crystal	symmetry	system	method	calculated band gap [eV]
ZrSnTe4	Cmc21	sheet, 1 layer	HSE06+D3(BJ)	1.2